Calculated properties

(10$\bar{1}$1) hexagonal yttria surface (P$\bar{3}$m1), 22.1 Å film
functional: OFR2
ionisation energy: 1.83 eV